DFT results

Ti2Sn (#194) was studied in r²SCAN+rVV10, where its ratio of the second-greatest to the greatest of the three principal plasma energies equals 0.57, its share of sunlight that a flat surface absorbs equals 45 %, its transmittance of daylight through a film 10 nm thick equals 24 %, its plasmonic quality −ε1/ε2 at 633 nm equals 0.00, its reflectance at 633 nm equals 51 % and its contrast of the reflectance between polarisations at 633 nm equals 1 points.

Zr8C3N2 (#166) was studied in DFT-r2SCAN, where its ratio of the second-greatest to the greatest of the three principal plasma energies equals 1, its share of sunlight that a flat surface absorbs equals 47 %, its transmittance of daylight through a film 10 nm thick equals 33 %, its plasmonic quality −ε1/ε2 at 633 nm equals 0.16, its reflectance at 633 nm equals 54 % and its contrast of the reflectance between polarisations at 633 nm equals 4 points.